Calculated properties

GGA-PBEsol run on orthorhombic nickel germanide (Pnma), (1 0 0) face, 10.6 Å film finished: E_vac − E_F = 4.7 eV
GGA-PBE run on galena (lead sulfide), (1 1 0) face, 6.3 Å film finished: E_vac − E_F = 4.2 eV; vs experiment: PbS (Fm-3m): work function = 4.8 eV
LAK run on Hf₃S₃Sb₂ (P-62m), (10-10) face, 18.8 Å film finished: E_vac − E_F = 4.5 eV
GGA-PBE run on Cu₃Se₂ (P-42₁m), (1 0 0) face, 9.6 Å film finished: E_vac − E_F = 5.5 eV
GGA-PBE run on ordered Hf₀.₂₅Ti₀.₇₅ (Pmmm), (1 1 0) face, 7.3 Å film finished: E_vac − E_F = 4.5 eV
PBE+D3(BJ) run on PtSeTe (P3m1), sheet, 5 layers (remark: doubtful) finished: E_vac − E_F = 5.2 eV
r²SCAN run on TaWN2 (P-6m2), (11-20) surface, 7.2 Å film finished: E_vac − E_F = 4.7 eV
GGA-PBE run on Co (Fm-3m), (111) surface, 4.0 Å film (remark: doubtful) finished: E_vac − E_F = 5.1 eV; vs experiment: Co (fcc, Fm-3m): work function = 5 eV
GGA-PBE run on CoNiSi₂ (Pmc2₁), (1 1 0) face, 11.0 Å film finished: E_vac − E_F = 4.5 eV
r²SCAN run on C₃NbTa₂ (Immm), (0 0 1) face, 14.1 Å film finished: E_vac − E_F = 4.0 eV
GGA-PBEsol run on NbP₃Ta₂ (P-62m), (10-10) face, 19.7 Å film finished: E_vac − E_F = 4.3 eV
GGA-PBEsol run on AgAl₆CoCu₂ (P3m1), (11-20) face, 4.1 Å film finished: E_vac − E_F = 4.6 eV